transition-state theory on r2SCAN+rVV10 gives H2 adsorbed on a full inhibitor layer of butanethiol (bound by BuSH + OH* → C4H9S* + H2O; 3.0 per nm²) on monoclinic ZrO$_{2}$($\bar{1}$11), hydroxylated (4.5 bridging OH per nm²) (10 Pa gas pressure, 1.33 nm² cell) (remark: this method missed its lab check on layers' densities and losses; the reference surface relaxed to a lower form) a log10 of the equilibrium fractional coverage by the intact molecule, ignoring reactions (250 °C) of -9.2. transition-state theory on r2SCAN+rVV10 gives MoO2Cl2 adsorbed on a full inhibitor layer of phenol (bound by phenol → C6H5O* + ½ H2; 2.6 per nm²), less one molecule per cell, on Mo(110) (clean surface) (10 Pa gas pressure, 1.54 nm² cell) (remark: not checked against measurements; with estimated vibrations) a log10 of the equilibrium fractional coverage by the intact molecule, ignoring reactions (400 °C) of 0.0. transition-state theory on r2SCAN+rVV10 gives MoOCl4 adsorbed on Cu(100) (clean surface) (10 Pa gas pressure, 1.01 nm² cell) (remark: a structure isn't fully relaxed) a log10 of the equilibrium fractional coverage by the intact molecule, ignoring reactions (250 °C) of 0.0. transition-state theory on optB88-vdW//r2SCAN+rVV10 predicts that Mo(CO)6 adsorbed on a full inhibitor layer of octylphosphonic acid (bound by OctPO3H2 → PC8H18O3* + ½ H2; 5.4 per nm²), less one molecule per cell, on W(110) (clean surface) (10 Pa gas pressure, 1.48 nm² cell) (remark: not checked against measurements; the reference layer relaxed to a lower form; with estimated vibrations) has a log10 of the equilibrium fractional coverage by the intact molecule, ignoring reactions (250 °C) of -6.5. transition-state theory on HSE06-D3(BJ)//r2SCAN+rVV10 gives HfCl4 adsorbed on a full inhibitor layer of butylphosphonic acid (bound by BuPO3H2 + OH* → PC4H10O3* + H2O; 3.3 per nm²) on a-HfO$_{2}$ (6.7 OH/nm²) (10 Pa gas pressure, 1.19 nm² cell) (remark: not checked against measurements; it binds more strongly between the inhibitors; one patch of a glass that a learned potential made; rates may be too high at low temperature; with estimated vibrations) a log10 of the equilibrium fractional coverage by the intact molecule, ignoring reactions (250 °C) of -0.9. transition-state theory on optB88-vdW//r2SCAN+rVV10 predicts that bis(ethylcyclopentadienyl)ruthenium adsorbed on a full inhibitor layer of (dimethylamino)trimethylsilane (bound by SiMe3(NMe2) + H* → SiC3H9* + C2H7N; 2.7 per nm²) on amorphous Al2O3 with 7.2 OH per nm² (1.11 nm² cell, gas at 10 Pa) (remark: not checked against measurements; one patch of a glass that a learned potential made; the slab has a lower form; with estimated vibrations) has a log10 of the equilibrium fractional coverage by the intact molecule, ignoring reactions (250 °C) of -5.0. transition-state theory on r2SCAN+rVV10 gives SnCl4 adsorbed on bare Si(100), with buckled dimers (p(2×2)) (1.18 nm² cell, gas at 10 Pa) (remark: a lower, reacted state exists) a log10 of the equilibrium fractional coverage by the intact molecule, ignoring reactions (250 °C) of -7.9. transition-state theory on HSE06-D3(BJ)//r2SCAN+rVV10 predicts that bis(ethylcyclopentadienyl)ruthenium adsorbed on a full inhibitor layer of acetic acid (bound by AcOH + OH* → C2H3O2* + H2O; 3.4 per nm²) on amorphous WO$_{3}$ slab with a surface OH density of 4.1 per nm², modeling the native oxide on tungsten (10 Pa gas pressure, 1.46 nm² cell) (remark: not checked against measurements; its electronic state is in doubt; may be too low, as electrons probably enter the slab's coarsely sampled conduction band; one patch of a glass that a learned potential made; with estimated vibrations) has a log10 of the equilibrium fractional coverage by the intact molecule, ignoring reactions (250 °C) of -6.3.